Within SevenNet-l3i5 (machine-learned potential), Rb<sub>4</sub>I<sub>3</sub>BrF<sub>4</sub> (Amm2) is found to have a shear modulus (Hill average) of 4.96 GPa, a Young's modulus (Hill average) of 13.53 GPa, a highest zone-centre vibration of the computed cell of 255.9 cm⁻¹, an energy of mixing from RbIF and RbBrF in the I4/mmm structure of -4.943 meV/atom, a Poisson's ratio (Hill average) of 0.364 and a longitudinal speed of sound in a polycrystal of 2.420 km/s.

Within mBEEF, the ordered Ga<sub>0.75</sub>Al<sub>0.25</sub>P<sub>0.75</sub>Sb<sub>0.25</sub>(11-20) surface (R3m) (film thickness 7.9 Å) is found to have an ionization energy of 5.5 eV.

A neutral O vacancy in Mg2Sc6CO (Fm-3m) (40-atom cell) was studied in r2SCAN, where its mean outward shift of the defect site's first shell of neighbours equals 0.048 Å and its largest shift of a host atom equals 0.048 Å.

GaCoFe (I4mm) was studied in r2SCAN (remark: doubtful), where its formation energy equals -0.1 eV per atom.

A sheet of UO2Br (Cmcm) (2 layers) was studied in HSE06+D3(BJ), where its magnetic moment equals 0.2 μB per atom.

In<sub>2</sub>KClBr<sub>2</sub> (I4/mmm) was studied in r2SCAN, where its lattice constant a equals 4.618 Å and its lattice constant c equals 19.67 Å.

A neutral vacant Hg site (site 2 of 3) in Zn<sub>2</sub>Hg<sub>3</sub>CdTe<sub>6</sub> (Pm) (relative to the pure elements, supercell of 24 atoms) was studied in HSE06 (remark: doubtful: it includes the strain energy of another functional's geometry), where its formation energy equals 2.3 eV.

A sheet of Zr4SnSe10 (C2/m) (1 layer) was studied in HSE06+D3, where its ionization energy equals 6.3 eV.

Within LDA, the (100) surface of Pt2AuGa2 (P4/mbm) (3.7 Å film) is found to have a density of states within about 0.2 eV of the Fermi level of 0.441 states/eV per atom.

Within r2SCAN+D3(BJ)+SOC, a neutral Pd-on-Au antisite defect in ZnAu<sub>2</sub>Pd<sub>9</sub> (P4/mmm) (24-atom host supercell) is found to have a density of states within about 0.4 eV of the Fermi level of 1.113 states/eV per atom.

The (110) surface of Y2ZnAl (Fm-3m) (7.5 Å film) was studied in r2SCAN, where its work function equals 3.7 eV.

The (100) surface of HfTa2Nb2C5 (C2/m) (10.6 Å film) was studied in r2SCAN, where its calculated band gap equals 0.0 eV.